Simulation summary

We ran harmonic transition-state theory on rev-vdW-DF2 on the reaction C2H5* → CH3CH* + H* on Al/Rh-terminated RhAl(110) (remark: this method missed its lab check on barriers) and found that its 200 °C forward rate constant, log10(k/s⁻¹) is 7.9, its 300 °C forward rate constant, log10(k/s⁻¹) is 8.7, its 400 °C forward rate constant, log10(k/s⁻¹) is 9.2 and its 300 °C reverse rate constant per site at unit coverages, log10(k/s⁻¹) is 9.0.

We ran harmonic transition-state theory on r2SCAN+rVV10//rev-vdW-DF2 on the reaction CCCC* → CCC* + C* on Si-terminated NiSi2(111) (remark: the same calculation in rev-vdW-DF2 missed its lab check on barriers; a much lower path may exist) and found that its 300 °C reverse rate constant per site at unit coverages, log10(k/s⁻¹) is 3.9.

When Si–C scission (cluster: SiF3-CH3, model for: low-k OSG, etchant: HF, solvent: water) (3 additional explicit water molecules, 1 M etchant, associative mechanism) is calculated with ωB97M-V/SMD//B3LYP-D4 (remark: this method missed its lab check), the ΔEel(separated reactants → reactant complex) is -14.4 kJ mol⁻¹, the electronic energy change from the isolated reactants to the first TS (silicon–fluorine bond formation and 2 hydrogen transfers) is -5.5 kJ mol⁻¹, the ΔE_elec of the intermediate (adduct) vs. separated reactants is -31.2 kJ mol⁻¹, the electronic energy of the second transition state relative to the separated reactants (Si-O forms, Si-C breaks and 2 H transfers) is 93.7 kJ/mol and the ΔE_elec of the product complex vs. separated reactants is -121.3 kJ mol⁻¹.

When the reaction OctSH → C8H17S* + H* (by S-H scission; OctSH = 1-octanethiol) on bare (110) face of tungsten (1.48 nm² supercell, gas pressure 10 Pa) is calculated with transition-state theory on r2SCAN+rVV10 (remark: this method missed its lab check on sticking probabilities; crowded by its periodic images), the log10(r_net / s⁻¹) per site at 150 °C, competing reactions neglected is 4.3, the log10(r_net / s⁻¹) per site at 250 °C, competing reactions neglected is 4.3, the log10(r_net / s⁻¹) per site at 350 °C, competing reactions neglected is 4.2 and the log10(r_net / s⁻¹) per site at 450 °C, competing reactions neglected is 4.2.

When a Cl atom (in Cl2Ti; bonded to Ti, and to Mo of the surface) of reacted TiCl4 (split into Cl2Ti (on Mo and O) and 2 × Cl (on Mo)) on Mo(110) with half a monolayer of O adsorbed at three-fold hollows in a (2×1) pattern (surface coverage 0.89 nm⁻²) is calculated with r2SCAN on r2SCAN+rVV10 geometries (remark: other products may be lower), the atoms-in-molecules (AIM) charge on Cl in the ground state is -0.60 e, the Bader charge of Cl with the core hole (hole charge included) is -0.04 e and the change in adsorbate Bader electron population from the ground state to the core-hole state (overestimates electron transfer) is 0.60.

We ran r²SCAN on Ru (space group P63/mmc) (in uniaxial strain normal to (0001), lateral lattice held) and found that its stiffness of the softest long-wavelength acoustic mode at a tensile strain of 6% is 132.1 GPa.

We ran scalar-relativistic r2SCAN on a neutral H atom interacting with a neutral Si atom in vacuum (lowest-energy spin-unrestricted solution found) and found that its ⟨S**2⟩ at r = 0.6 Å is 0.76, its ⟨S**2⟩ at r = 0.7 Å is 0.76, its ⟨S**2⟩ at r = 0.8 Å is 0.76, its ⟨S**2⟩ at r = 0.9 Å is 0.76, its ⟨S**2⟩ at r = 1 Å is 0.76 and its ⟨S**2⟩ at r = 1.1 Å is 0.76.

When the reaction H2(g) + Cl* → H* + HCl(g) (exchange with a surface group; the two bonds swap partners) at a surface Ge atom on Cl-terminated Ge(001)-(2×1) (surface cell area 2.56 nm²) is calculated with r2SCAN+rVV10 (remark: not checked against measurements), the pre-reaction adsorption energy, negative when bound is -0.03 eV, the net reaction energy including product desorption, from separated reactants to separated products is 0.55 eV, the reaction energy excluding product desorption (separated reactants to adsorbed products) is 0.42 eV and the product desorption energy is 0.13 eV.

We ran scalar-relativistic r2SCAN on a neutral Li atom interacting with a neutral Lu atom in vacuum (lowest state found, E(AB) − E(A) − E(B)) (remark: not checked against measurements) and found that its pair interaction energy at an interatomic distance of 1.5 Å is 4.551 eV, its pair interaction energy at an interatomic distance of 1.6 Å is 3.190 eV, its pair interaction energy at an interatomic distance of 1.8 Å is 1.509 eV, its pair interaction energy at an interatomic distance of 2 Å is 0.560 eV, its pair interaction energy at an interatomic distance of 2.2 Å is 0.023 eV and its pair interaction energy at an interatomic distance of 2.4 Å is -0.238 eV.

When the reaction O-H* + HfCp(NMe2)3 → O-Hf(C5H5)(NMe2)2* + HNMe2 (HfCp(NMe2)3 = (cyclopentadienyl)tris(dimethylamido)hafnium) on amorphous Si2N2O with 1.7 NH2, 3.4 OH and 3.4 NH per nm² (1.18 nm² cell, gas at 10 Pa) is calculated with transition-state theory on HSE06-D3(BJ)//r2SCAN+rVV10 (remark: r2SCAN+rVV10 missed its lab check on sticking probabilities; its edge-sharing tetrahedra may be unusually reactive; one patch of a glass that a learned potential made; the slab has a lower form), the Ea(from adsorbed state, 250 °C) in the Arrhenius rate law is 0.06 eV, the common logarithm of the forward reaction rate coefficient (per second, from the adsorbed state) at 250 °C is 11.9, the decadic logarithm of the reverse reaction rate constant, k in s⁻¹, at 250 °C is 6.5 and the log10 of the reaction probability per surface collision at 250 °C is 0.0.

When the jump of one solute Re atom into a neighboring Al vacancy in Al (space group Fm-3m) (2.83 Å jump with fractional vector 0, 0.5, 0.5) is calculated with r²SCAN (remark: not checked against measurements; may depend on the cell's size), the migration barrier is 2.46 eV.

When the gas-phase reaction Ru(C2H5)Cp(CO)2 + Si(O)(OSiH3)3 → Ru(CH3CH)Cp(CO)2 + Si(OH)(OSiH3)3 (second reactant: a molecular model of a non-bridging oxygen, which is an Si-O radical; surface modeled: silica) is calculated with ωB97X-D3(BJ), the Hirshfeld stockholder charge on the first product's ruthenium atom is 0.33 e, the length of the new oxygen–hydrogen bond in the second reaction product is 0.96 Å, the Mayer bond order (MBO) of the newly formed O–H bond in the second product is 0.93 and the O Hirshfeld charge (reaction site, product 2) is -0.31 e.

We ran rev-vdW-DF2//r2SCAN+rVV10 on the reaction O-H* + Ru(EtCp)(dmpd) → O-Ru(EtCp)* + Hdmpd (Ru(EtCp)(dmpd) = (2,4-dimethylpentadienyl)(ethylcyclopentadienyl)ruthenium) at a full inhibitor layer of bis(dimethylamino)dimethylsilane (bound by SiMe2(NMe2)2 + H* → SiC4H12N* + C2H7N; 0.7 per nm²) on methylated amorphous SiO2 as a model for SiOCH, with 2.8 Si–CH3 nm⁻² and 1.4 OH nm⁻² (1.45 nm² surface unit cell) (remark: not checked against measurements; one patch of a glass that a learned potential made; the slab may have a lower form) and found that its energy change of reaction from isolated reactants to adsorbed products is 0.30 eV and its net reaction energy with reactants and products at infinite separation is 1.94 eV.

When the gas-phase dissociation TiMeF⁺ → TiMe + F⁺ is calculated with ωB97M-V//ωB97X-D3(BJ) (remark: not checked against measurements), the fragmentation energy at 0 K is 16.63 eV.

When an O atom (bonded to 2 In and 1 Ga at 1.85 to 2.12 Å) in low-density amorphous InGaZnO4 (4.75 g/cm³) (quenched sample no. 3, free of defects) is calculated with r2SCAN with semicore states (remark: such values missed their lab check; a learned potential made the glass), the NQCC C_Q for ¹⁷O is 4.85 MHz.

We ran ωB97M-V//PBE0-D3(BJ) on the gas-phase reaction TaF4(NH2) → TaF4 + NH2 (remark: not checked against measurements) and found that its bond dissociation energy at 298 K (as an enthalpy) is 406.6 kJ mol⁻¹, its free energy change ΔG for the reaction at 298 K, 1 bar is 357 kJ mol⁻¹, its free energy change ΔG for the reaction at 500 K, 1 bar is 323 kJ mol⁻¹ and its free energy change ΔG for the reaction at 700 K, 1 bar is 290 kJ mol⁻¹.